DFT results

When an O atom (bonded to 1 Ga and 2 Zn at 1.82 to 1.89 Å) in amorphous InGaZnO_x (In/Ga/Zn molar ratio 2/1/1) (defect-free, quenched sample 2) is calculated with r2SCAN (remark: such values missed their lab check; a learned potential made the glass), the quadrupole coupling C_Q of ¹⁷O is 5.32 MHz and the field-gradient asymmetry η is 0.41.
We ran transition-state theory on rev-vdW-DF2//r²SCAN+rVV10 on the reaction [CH2O3S]H* + RuO4 → [CH2O3S]ORuO2(OH)* at a full inhibitor layer of methanesulfonic acid (bound by MeSO3H + NH2* → CH3SO3* + NH3; 3.4 per nm²), less one molecule per cell, on a-Si3N4 with an areal density of 4.3 per nm² for NH2 and 4.3 per nm² for NH (1.16 nm² cell, gas at 10 Pa) (remark: not checked against measurements; an unconfirmed saddle; its edge-sharing tetrahedra may be unusually reactive; one patch of a glass that a learned potential made; the slab has a lower form; with estimated vibrations) and found that its log10 of the net rate per site in s⁻¹, ignoring competing reactions (150 °C) is -8.5, its log10 of the net rate per site in s⁻¹, ignoring competing reactions (250 °C) is -7.0 and its log10 of the net rate per site in s⁻¹, ignoring competing reactions (350 °C) is -7.4.
We ran optB86b-vdW on a bilayer van der Waals heterostructure of PtSe2 on HfSe2 with parallel AbC AbC stacking (sites lettered from the bottom, anions in capitals, strained to a common lattice) (remark: not checked against measurements; sensitive to the choice of valence shells) and found that its interlayer spacing between the facing atomic planes is 2.911 Å.
When interstitial Mo in cubic Y2O3 (Ia-3) (with the pure elements as reservoirs) is calculated with HSE06 (remark: a lower state may be missing; a hybrid suits this metal reservoir poorly; not checked against measurements), the formation energy with Fermi level in mid gap is 3.19 eV, the most stable charge with Fermi level in mid gap is 3 e, the formation energy with Fermi level at valence band top (charge +5) is -7.77 eV, the formation energy with Fermi level at valence band top (charge +4) is -6.71 eV, the formation energy with Fermi level at valence band top (charge +3) is -5.29 eV and the formation energy with Fermi level at valence band top (charge +2) is -2.34 eV.
When In-site-doped InAs (F-43m) with 5.6×10²⁰ Mg atoms per cm³ (3.12% of that sublattice) (periodic array of neutral dopants, at the undoped r2SCAN+rVV10 lattice, no spin-orbit coupling) is calculated with LAK on r²SCAN geometries (remark: not checked against measurements), the dopant scattering potential for holes (rms matrix element times cell volume, between states 0.52 Å⁻¹ apart and 0.24 eV from the band edge) is 14 eV Å³.
When N_O–N_O in Si2N2O (Cmc2_1, No. 36) (charge +2, C1 but nearly Cs symmetry) is calculated with HSE06 at r²SCAN's lattice, the bond length N-N (at the defect) is 1.243 Å.
We ran detailed balance with unit sticking on rev-vdW-DF2 on WOI* on Si-terminated t-WSi2(112) (remark: this method missed its lab check on binding energies) and found that its log10 of the desorption rate constant in s⁻¹ (200 °C) is -47.1, its log10 of the desorption rate constant in s⁻¹ (300 °C) is -35.6 and its log10 of the desorption rate constant in s⁻¹ (400 °C) is -27.5.
We ran r²SCAN+rVV10 on r²SCAN geometries on a single Li interstitial in H-free a-SiOC containing 9% C (charge +1, Fermi level at mid-gap, mean over cells' lowest sites) (remark: not checked against measurements; the glass is a bond-switching model) and found that its solution energy (against bulk Li) is -1.76 eV and its solution energy (against a free Li atom) is -3.38 eV.
We ran RPBE//r²SCAN+rVV10 on the reaction HCl(g) → HCl(surface, split or whole) on (001) surface of hydroxylated monoclinic HfO2, 7.6 bridging OH groups per nm², following adsorption of 3.8 HCl per nm² (1.05 nm² cell) (remark: not checked against measurements) and found that its mean reaction energy (from zero up to this coverage) is -0.70 eV and its mean reaction energy (from 1.9 per nm² up to this coverage) is -0.61 eV.
When the reaction AlHI* → AlI* + H* on Cu(111) is calculated with RPBE//rev-vdW-DF2 (remark: this method puts whole depositions too far uphill; an adsorbate has partly split), the reaction energy (each species adsorbed separately) is -0.34 eV.
We ran RPA@PBEsol//r²SCAN+rVV10 on PH3 adsorbed on Si(100)-(2×1), with one Cl on each dimer atom (coverage 0.85 per nm², intact) (remark: not checked against measurements) and found that its adsorption energy (negative if bound) is -0.12 eV.
We ran r²SCAN+rVV10 on Sc/Ta co-substituted Pca2₁ ZrO2 (Sc on 3.12% of cation sites, Ta on 3.12% of cation sites) (stress-free, one quasi-random Zr30ScTaO64 cell, uniform polarization reversal with the polar and spacer layers swapping roles) (remark: another path to the same state is lower) and found that its volume per cation site (at the transition state) is 36.24 Å³ and its calculated band gap (at the transition state) is 4.70 eV.
When gaseous [In(CF3)3]2 is calculated with PBE0-D3(BJ), the dipole moment is 0.66 D, the HOMO energy is -8.92 eV, the calculated HOMO-LUMO gap is 6.58 eV, the zero-point energy is 209.4 kJ/mol, the standard entropy at 298 K is 846 J/(mol K) and the harmonic wavenumber of the strongest infrared band is 1163 cm-1.
When RuAl intermetallic (Pm-3m, No. 221) (in uniaxial strain normal to (111), lateral lattice held) is calculated with PBEsol (remark: past the first instability in r2SCAN), the true tensile stress (at 36% tensile strain) is 33.0 GPa, the true tensile stress (at 39% tensile strain) is 32.8 GPa, the true tensile stress (at 42% tensile strain) is 32.6 GPa, the true tensile stress (at 45% tensile strain) is 32.4 GPa and the true tensile stress (at 48% tensile strain) is 32.1 GPa.
When Te-doped orthorhombic Pbcn HfO2 with 3.12% of cation sites doped (stress-free, one quasi-random Hf31TeO64 cell) is calculated with r2SCAN (remark: not checked against measurements), the shortest edge of the pseudocubic cell is 4.916 Å, the middle edge of the pseudocubic cell is 5.231 Å and the longest edge of the pseudocubic cell is 5.740 Å.
We ran ωB97M-V//ωB97X-D3(BJ) on the gas-phase dissociative electron attachment e⁻ + Nb(NMe2)5 → Nb(NMe2)4 + NMe2⁻ (remark: not checked against measurements) and found that its thermochemical threshold energy at 0 K is 1.60 eV.